First-principles data

When Mn2CoKO6 (C2/m) is calculated with r²SCAN+U, the E_f is -1.81 eV atom⁻¹.

We ran r²SCAN on SrCdPb (C2/m) and found that its E_f is -0.52 eV atom⁻¹.

We ran r²SCAN+rVV10 on Pt2KSe3 (R-3m) and found that its E_f is -0.72 eV atom⁻¹.

We ran r²SCAN on Mn7BaO12 (Pm) and found that its E_f is -2.15 eV atom⁻¹.

When MnCs4S5 (P-1) is calculated with r²SCAN, the E_f is -1.12 eV atom⁻¹.

When PdCs2I5 (P4/mmm) is calculated with r²SCAN+rVV10, the E_f is -1.02 eV atom⁻¹.

We ran optB86b-vdW on lutetium(III) selenide (C2/m) and found that its E_f is -1.83 eV atom⁻¹.

We ran GGA-PBE on Mo2WTa (Fm-3m) and found that its E_f is -0.14 eV atom⁻¹.